compound & symmetry & case & method & remark & result \\
\hline
zinc-blende CdSe & F-43m, cubic & (1 1 0) face, t_film = 13.2 Å & bond-order (force field) & - & surface energy 0.7 J m-2 \\
willemite-II Si3N4 & - & neutral Va_N, in the silicon-rich limit, using a cell of 28 atoms & LDA & doubtful: it includes the strain energy of another functional's geometry & energy of formation 3.5 eV \\